Calculated properties

Na–O pair in Al$_{18}$Ga$_{18}$N$_{36}$ | HSE06 momentum matrix elements and transition energies | radiative capture coefficient C$_{n}$ 0.246 10⁻¹³ cm³/s